Calculated properties

Compound & Case & Functional & Effective coordination of O atoms & Average bond length of O [Å] \\
\hline
wurtzite ZnO with Na on 4.17% of the cation sites and Al on 4.17% of the cation sites & stress-free, one quasi-random Zn44Na2Al2O48 cell & r2SCAN+rVV10 & 3.9 & 1.957 \\
Pca2₁ Hf$_{0.5}$Zr$_{0.5}$O$_2$ with 6.25% Ce on the cation sites & epitaxially strained to the (001) plane of the polar phase at +1% biaxial strain, in its own lowest-energy orientation, single Hf$_{15}$Zr$_{15}$Ce$_2$O$_{64}$ SQS & r2SCAN+rVV10 & 3.4 & 2.149 \\
polar orthorhombic (Pca21) Hf0.25Zr0.75O2 with Ge on 6.25% of the cation sites & stress-free, one quasi-random Zr23Hf7Ge2O64 cell & r2SCAN+rVV10 & 3.2 & 2.112 \\
Lu,Nb-codoped polar orthorhombic ZrO$_2$ (Pca2₁) with 6.25% Lu and 6.25% Nb on the cation sites & fully relaxed, single Zr$_{28}$Lu$_2$Nb$_2$O$_{64}$ SQS & r2SCAN+rVV10 & 3.4 & 2.139 \\